Si8C7Ge (#6), +1.2% [001] uniaxial strain; DFT (PBE); electronic DOS in a window of about ±0.4 eV centered on the Fermi energy 0.078 states/eV per atom; strain energy per atom 1.694 meV per atom; σ (uniaxial, tension positive) 4.366 GPa
nickel disilicide (#225); DFT (r2SCAN) (remark: without LO-TO splitting); maximum zone-center phonon frequency (no LO-TO splitting) 334 cm-1